DFT results

| compound | symmetry | system | theory | mean density of states in a window of roughly ±0.4 eV centred on EF [states/eV per atom] |
|---|---|---|---|---|
| ScHf3N4 | Pm-3m | neutral N vacancy (next to 4 Hf and 2 Sc), 32-atom cell | DFT (LDA) | 0.311 |